Simulation summary

Compound, System, Theory, Remark, Si Bader charge (ground state) [e], q_Bader(Si) with the core hole (hole charge included) [e]
dried a-SiO2 slab with a free OH coverage of 1.4 nm⁻² and strained Si exposed at the surface, "surface Si atom (bonded to 3 O, and to N of the adsorbate; 1.4 Å below the adsorbate-free surface's top heavy atom) beside reacted SiH2(NEt2)2 (split into C4H12NSi (on O) and C4H10N (on Si)), areal coverage of 0.69 per square nanometer", r2SCAN on r2SCAN+rVV10 geometries, "one small patch, and a learned potential made the glass; the surface is metastable, as it has a lower form; other products may be lower", 3.20, 3.38